Relaxed structures from a DFT study of interstitial H near the interface of SiO2 on 4H-SiC(1-100)

They can include metastable forms and reference structures, such as a clean host or a free molecule. Learned potentials proposed many of the starting structures, and made any amorphous part.

A periodic cell (C160H9O138Si224, charge -1), relaxed in HSE06:
531
Lattice="12.3112 10.0772 0 -12.3112 10.0772 0 -0.1149 0.7693 25.09" pbc="T T T"
C -7.707 7.194 0.137
Si -4.681 5.165 0.194
Si 4.515 5.289 0.226
C -4.537 7.074 0.182
H -9.284 10.039 0.172
H 3.027 10.011 0.206
Si -4.714 15.288 0.193
Si 4.522 15.358 0.174
C 1.466 17.266 0.198
Si 1.472 5.292 0.336
C 7.622 7.084 0.35
C 1.473 7.18 0.278
C 4.571 7.189 0.256
Si -1.606 15.236 0.314
Si 1.46 15.376 0.297
C -1.687 17.124 0.278
Si -1.569 5.144 0.382
C -1.57 7.036 0.398
Si -6.148 7.773 1.039
Si 3.016 2.787 1.134
C -3.167 4.536 1.148
Si -9.273 7.765 1.102
Si 3.012 12.867 1.123
C -3.183 14.636 1.136
C -6.25 14.655 1.077
C 6.07 14.653 1.052
Si -0.096 17.839 1.097
Si -0.03 2.647 1.169
Si -3.141 2.687 1.239
C -0.018 4.533 1.197
C 3.017 4.674 1.217
Si 9.138 7.746 1.194
Si -3.103 7.76 1.206
Si -0.04 7.759 1.216
Si 3.031 7.76 1.182
Si 6.106 7.754 1.182
C -9.28 9.632 1.192
C -0.09 9.64 1.221
C 3.024 9.631 1.236
C 6.141 9.646 1.221
C 9.175 9.647 1.209
C -6.151 9.656 1.167
C -3.127 9.656 1.2
Si -0.037 12.739 1.161
Si -6.227 12.777 1.151
Si -3.144 12.792 1.235
Si 6.087 12.761 1.151
C -0.041 14.631 1.155
C 3.019 14.763 1.177
C -0.099 19.718 1.184
C 1.515 2.082 2.035
Si -10.83 10.266 2.034
Si -7.73 10.28 2.022
C -7.773 12.177 2.014
C 1.51 12.176 2.035
C 4.533 12.184 2.014
C -1.581 2.077 2.082
Si -4.656 10.272 2.099
Si -1.601 10.271 2.112
Si 1.482 10.279 2.062
Si 4.572 10.283 2.055
Si 7.649 10.264 2.116
Si 10.707 10.258 2.103
C -4.69 12.166 2.078
C -1.584 12.167 2.081
C 7.62 12.162 2.086
C -6.171 7.117 2.844
Si -6.211 5.217 2.872
Si -3.142 5.21 2.926
Si 6.091 5.219 2.901
Si -3.149 15.299 2.917
Si -0.053 15.286 2.928
Si 3.028 15.333 2.939
C -0.066 17.185 2.888
C 3.036 17.22 2.898
Si -0.038 5.2 2.966
Si 3.028 5.25 2.975
C -3.115 7.107 2.956
C -0.038 7.101 2.972
C 3.027 7.137 2.967
C 6.097 7.115 2.955
C -3.136 17.192 2.963
Si -1.583 2.702 3.839
Si 1.499 2.703 3.819
C -4.681 4.595 3.808
C -1.596 4.59 3.827
C 4.568 4.595 3.826
Si -4.66 7.736 3.811
Si -1.578 7.734 3.848
Si 7.641 7.735 3.843
Si -7.723 7.753 3.768
Si 4.569 7.753 3.839
C -10.828 9.633 3.813
C -7.729 9.64 3.802
C 1.483 9.641 3.842
C 4.572 9.645 3.837
Si -7.755 12.785 3.804
Si -4.672 12.787 3.835
Si -1.584 12.788 3.838
Si 1.496 12.793 3.815
Si 4.554 12.792 3.801
Si 7.638 12.784 3.838
C -4.679 14.673 3.814
C -1.598 14.674 3.815
C 1.491 14.683 3.831
C 4.57 14.683 3.801
Si -1.589 17.81 3.822
Si 1.483 17.824 3.789
C 1.496 4.592 3.861
Si 1.494 7.75 3.853
C -4.655 9.624 3.853
C -1.589 9.624 3.867
C 7.653 9.625 3.872
C 10.723 9.621 3.859
Si -0.045 0.183 4.719
C -0.043 2.08 4.713
Si -9.279 10.258 4.691
Si -6.2 10.264 4.707
Si -3.121 10.262 4.74
Si -0.047 10.267 4.733
Si 3.028 10.268 4.716
Si 6.108 10.266 4.723
Si 9.192 10.259 4.741
C -9.282 12.153 4.702
C -6.212 12.157 4.694
C -3.123 12.159 4.722
C -0.044 12.164 4.713
C 3.025 12.165 4.703
C 6.095 12.161 4.696
C 9.188 12.157 4.723
Si -4.665 5.227 5.586
Si -1.586 5.226 5.602
Si 1.492 5.226 5.629
Si 4.574 5.227 5.598
C -7.726 7.126 5.56
C -4.656 7.119 5.589
C -1.578 7.117 5.62
C 1.495 7.121 5.633
C 4.574 7.123 5.615
C 7.656 7.118 5.616
Si -4.662 15.304 5.593
Si -1.586 15.305 5.591
Si 1.489 15.307 5.605
Si 4.575 15.307 5.576
C -1.576 17.195 5.603
C 1.493 17.201 5.584
Si -0.047 2.706 6.483
Si 3.029 2.703 6.471
C -3.12 4.596 6.483
C -0.057 4.596 6.505
C 3.039 4.594 6.505
Si -6.191 7.746 6.466
Si -3.117 7.745 6.493
Si -0.046 7.744 6.515
Si 3.04 7.743 6.508
Si 6.12 7.745 6.491
C -9.277 9.63 6.472
C -6.191 9.633 6.479
C -3.109 9.633 6.509
C -0.044 9.633 6.508
C 3.03 9.634 6.495
C 6.119 9.634 6.494
C 9.205 9.632 6.51
Si -6.199 12.781 6.459
Si -3.112 12.785 6.492
Si -0.048 12.787 6.484
Si 3.027 12.786 6.471
Si 6.11 12.783 6.459
Si 9.198 12.783 6.492
C -6.202 14.669 6.472
C -3.114 14.673 6.484
C -0.054 14.676 6.494
C 3.038 14.677 6.488
C 6.106 14.671 6.462
Si -3.111 17.82 6.494
Si -0.043 17.82 6.491
Si 3.043 17.819 6.465
C -0.041 19.707 6.495
Si -7.734 10.259 7.347
C -7.735 12.154 7.324
C 4.573 12.157 7.327
C -1.572 2.088 7.396
C 1.484 2.079 7.356
Si -10.816 10.261 7.369
Si -4.651 10.265 7.369
Si -1.571 10.268 7.402
Si 1.493 10.265 7.385
Si 4.576 10.261 7.362
Si 7.663 10.264 7.374
Si 10.743 10.266 7.395
C -4.658 12.157 7.351
C -1.571 12.167 7.399
C 1.483 12.159 7.36
C 7.652 12.158 7.35
C -6.176 7.117 8.237
Si -6.196 15.302 8.237
Si 6.112 15.303 8.227
Si -3.111 5.229 8.26
Si -0.059 5.226 8.284
Si 3.045 5.223 8.288
C -3.109 7.122 8.269
C -0.047 7.119 8.298
C 3.051 7.117 8.29
C 6.137 7.117 8.258
Si -3.107 15.306 8.261
Si -0.058 15.304 8.276
Si 3.043 15.301 8.274
C -3.103 17.199 8.271
C -0.044 17.196 8.279
C 3.052 17.195 8.257
Si 1.478 2.697 9.123
C -4.665 4.596 9.089
Si -7.698 7.732 9.132
Si -4.645 7.749 9.146
C -10.816 9.629 9.149
C -7.722 9.616 9.113
C -4.636 9.634 9.141
C 4.588 9.616 9.128
C 7.677 9.634 9.145
Si -7.726 12.782 9.075
Si -4.654 12.785 9.117
Si 1.478 12.775 9.127
Si 4.583 12.782 9.077
Si 7.656 12.785 9.115
C -4.659 14.672 9.094
C 1.48 14.665 9.145
Si 1.506 17.82 9.143
Si -1.566 2.713 9.182
C -1.592 4.605 9.209
C 1.48 4.588 9.151
C 4.602 4.594 9.168
Si -1.589 7.749 9.187
Si 1.504 7.743 9.164
Si 4.615 7.732 9.154
Si 7.672 7.748 9.154
C -1.558 9.639 9.183
C 1.493 9.63 9.164
C 10.755 9.638 9.175
Si -1.564 12.79 9.186
C -1.588 14.682 9.21
C 4.598 14.672 9.16
Si -1.583 17.825 9.181
C -9.267 12.124 9.904
C -6.208 12.147 9.948
C 3.043 12.122 9.909
C 6.103 12.147 9.948
Si -9.257 10.228 9.998
Si 3.053 10.226 10.014
Si -6.189 10.264 9.984
Si -3.099 10.274 10.045
Si 6.125 10.264 9.991
Si 9.215 10.274 10.043
C -3.121 12.156 10.015
C 9.189 12.156 10.011
C -0.02 2.097 10.105
Si -0.024 10.271 10.097
C -0.02 12.175 10.113
Si -0.025 20.348 10.082
Si -4.666 5.235 10.833
Si -4.663 15.312 10.838
Si 1.479 5.236 10.916
C -7.648 7.113 10.919
C -4.635 7.134 10.929
C 1.515 7.126 10.939
C 4.666 7.114 10.939
C 7.683 7.134 10.935
Si 1.476 15.311 10.911
C 1.515 17.202 10.92
Si 4.648 5.22 10.978
Si -1.597 5.257 11.012
C -1.604 7.151 10.992
Si -1.595 15.332 11.016
Si 4.643 15.296 10.97
C -1.599 17.227 10.988
Si -9.278 12.779 11.6
Si 3.03 12.77 11.607
C 3.032 4.591 11.737
C -6.174 9.678 11.749
Si -6.244 12.753 11.698
Si 6.067 12.754 11.698
C 3.028 14.661 11.731
C -3.192 4.563 11.767
Si 3.11 7.696 11.781
Si -6.138 7.805 11.824
Si -0.033 7.762 11.812
Si 6.181 7.806 11.834
C -9.236 9.568 11.778
C 3.077 9.568 11.797
C -3.088 9.696 11.835
C 6.142 9.68 11.755
C 9.227 9.698 11.833
Si -3.103 12.761 11.785
Si 9.209 12.762 11.78
C -6.103 14.625 11.846
C -3.191 14.64 11.775
C 6.206 14.627 11.842
Si -0.029 17.839 11.802
Si 3.107 17.773 11.758
Si -0.013 2.752 11.919
C -0.048 4.648 11.92
Si -3.14 7.82 11.866
C -0.01 9.625 11.899
Si -0.012 12.825 11.931
C -0.048 14.724 11.929
Si -3.134 17.899 11.868
C -0.014 19.704 11.881
C 1.617 2.054 12.648
Si -7.72 10.281 12.633
Si 4.598 10.281 12.645
C -7.797 12.169 12.57
C -4.709 12.198 12.623
C 4.516 12.17 12.572
C 7.603 12.2 12.62
C -1.578 2.089 12.705
Si -10.733 10.225 12.683
Si 1.585 10.207 12.726
Si -4.664 10.332 12.66
Si 7.653 10.334 12.662
C 1.618 12.119 12.669
C -1.58 12.162 12.713
Si -1.544 10.29 12.797
Si 10.769 10.295 12.792
O -3.611 4.942 13.118
O -3.613 15.017 13.127
O 3.275 6.93 13.238
O 3.277 17.001 13.208
O -0.081 7.099 13.308
O -0.071 17.18 13.302
Si 2.99 5.336 13.444
Si 2.987 15.412 13.432
O -5.923 7.511 13.454
O 6.399 7.513 13.46
O -3.34 7.567 13.495
Si -5.154 14.522 13.507
Si 7.162 14.523 13.5
O -3.33 17.648 13.497
Si 0.083 5.505 13.605
Si 0.081 15.588 13.616
H -1.648 2.481 13.728
H -1.652 12.554 13.736
O 2.131 2.526 13.928
O 2.138 12.611 13.938
O -4.997 12.91 13.86
O 7.317 12.914 13.857
H -7.68 9.83 14.038
H 4.646 9.836 14.051
Si -8.539 12.856 14.108
Si 3.78 12.864 14.108
O 1.564 5.245 14.178
O -10.54 9.732 14.213
O -4.702 9.729 14.175
O 1.801 9.675 14.249
O 7.622 9.732 14.176
O 1.566 15.327 14.18
O 4.007 4.402 14.304
Si -4.648 8.103 14.328
Si 7.673 8.106 14.334
O 4.013 14.49 14.295
O -1.457 9.83 14.368
O 10.857 9.849 14.368
O -5.638 5.128 14.84
O -0.912 5.089 14.799
O -5.667 15.199 14.838
O -0.913 15.188 14.822
O -8.073 12.162 15.461
O 4.251 12.174 15.459
Si -10.494 9.01 15.657
Si 1.832 8.991 15.725
O 2.848 17.828 15.724
O 2.83 7.711 15.9
O -4.623 7.832 15.921
O 7.696 7.836 15.924
Si -1.077 9.411 15.895
O 0.294 18.618 15.943
Si -1.08 19.483 15.89
O 0.29 8.539 15.977
O -1.227 3.077 16.403
Si -0.926 4.667 16.358
O -7.168 6.428 16.435
O -1.234 13.168 16.432
Si -0.931 14.757 16.384
Si -6.15 15.245 16.378
Si 6.166 15.249 16.369
O 5.148 6.423 16.469
O -2.306 8.658 16.588
O -2.279 18.679 16.569
Si -8.26 7.539 16.803
O -9.97 10.092 16.753
O 2.355 10.103 16.791
O -0.774 10.696 16.803
O 11.521 10.677 16.831
Si 4.098 7.548 16.935
Si -8.057 12.917 16.895
Si 4.253 12.927 16.893
O -6.772 13.863 16.944
O 5.532 13.883 16.94
O 3 13.935 17.048
O 3.006 3.851 17.054
O 0.5 4.907 17.123
O -2.127 5.427 17.096
O -7.623 9.037 17.052
O 4.713 9.069 17.065
O 0.506 14.998 17.126
O -4.821 5.257 17.238
Si -3.752 8.341 17.231
Si 8.578 8.342 17.231
O -4.802 15.318 17.209
O -2.12 15.494 17.163
Si -0.56 2.038 17.447
Si -0.566 12.114 17.462
O 0.999 2.404 17.663
Si -8.652 10.149 17.707
Si 3.686 10.165 17.744
O 0.986 12.494 17.688
Si 1.593 3.907 17.811
Si 1.591 13.991 17.811
O 7.949 9.668 17.944
O -8.074 11.65 17.907
O 4.251 11.679 17.911
Si -3.456 5.523 18.009
O -4.46 9.616 17.983
Si -3.478 15.593 18.04
O 3.336 17.193 18.197
O -3.582 7.13 18.324
O -3.595 17.207 18.331
O 3.567 7.153 18.407
O -1.198 2.245 18.907
O -1.222 12.244 18.921
O -3.365 4.391 19.17
O -9.007 9.583 19.184
O 3.359 9.649 19.23
O -3.445 14.442 19.195
O 1.905 4.303 19.34
O 1.897 14.383 19.343
Si -8.791 8.008 19.538
Si -4.189 10.181 19.514
Si 8.185 10.213 19.498
O -2.614 9.781 19.626
O 9.784 9.833 19.599
Si 3.656 8.117 19.737
O -4.357 11.825 19.77
O 8.04 11.885 19.752
O -7.27 7.781 20.007
O -0.072 18.444 19.97
O -0.419 8.254 20.309
Si -3.742 13.291 20.336
Si 8.657 13.329 20.322
O 5.089 8.017 20.391
O 7.18 9.381 20.436
Si -0.924 2.226 20.505
O -5.156 9.304 20.526
Si -0.985 12.282 20.524
Si -1.267 19.455 20.503
O 2.311 7.722 20.569
O 2.417 17.622 20.591
Si -1.507 9.395 20.739
Si 1.311 4.399 20.84
Si 1.265 14.466 20.827
O 11.736 10.786 20.948
O 0.515 15.907 20.933
O 0.265 3.184 21.007
O 0.563 5.832 20.97
Si 0.806 7.436 21.049
O 0.215 13.25 20.988
Si 0.845 17.499 20.952
O -2.302 2.814 21.105
Si -6.095 8.066 21.066
O -0.705 10.775 21.055
O -2.371 12.87 21.091
O 6.886 6.487 21.212
O -5.301 6.671 21.288
Si 6.522 8.116 21.392
O -4.573 14.101 21.484
O 7.871 14.246 21.452
O -1.887 18.581 21.652
O 2.502 4.19 21.95
O -2.484 8.926 21.934
O 2.46 14.248 21.932
Si -4.514 15.609 22.144
Si -4.44 5.625 22.188
O -3.001 16.255 22.222
O -3.007 6.408 22.387
O -6.85 8.346 22.466
O 7.933 8.345 22.501
O 0.678 18.029 22.469
O 0.67 7.911 22.581
Si -2.902 17.848 22.624
O 5.542 8.233 22.736
Si -2.865 7.884 23.074
O -9.368 9.032 23.133
O 2.95 8.972 23.204
Si 2.758 4.534 23.509
Si 2.741 14.592 23.486
Si -7.826 8.936 23.59
Si 1.405 18.892 23.606
O -4.958 5.446 23.726
Si 1.417 8.794 23.686
Si 4.489 8.895 23.695
O -11.577 10.31 23.683
O 0.763 10.301 23.724
O -7.312 10.488 23.73
O -4.951 15.546 23.732
O 4.092 5.444 23.805
O 4.948 10.477 23.792
O 4.09 15.497 23.759
O 1.457 5.423 23.928
O -4.259 8.232 23.898
O -1.825 10.94 23.919
O 7.627 10.912 23.922
O 10.468 10.943 23.895
O -4.661 10.978 23.883
O 1.45 15.498 23.894
H -1.65 15.548 24.009
O -2.094 18.224 24.008
H -1.625 5.497 24.064
O -1.62 8.116 24.088
H 7.493 8.252 24.413
Si -0.357 1.048 24.563
O 2.856 3.278 24.578
Si -0.337 11.109 24.59
Si -6.135 11.203 24.567
Si 6.154 11.161 24.605
Si -3.243 11.29 24.626
Si 9.051 11.259 24.63
O 2.847 13.349 24.567
O -0.117 2.663 24.776
O -0.108 12.727 24.784
O -6.359 12.805 24.765
O 5.96 12.776 24.777
O -3.235 12.907 24.833
O 9.054 12.884 24.834
